First-principles data

| compound | space group | system | theory | computed electronic band gap [eV] |
|---|---|---|---|---|
| La2CuIrAs2O2 | P-4m2 | -1.5% biaxial strain in the (001) plane | HSE06 hybrid DFT | 0.0 |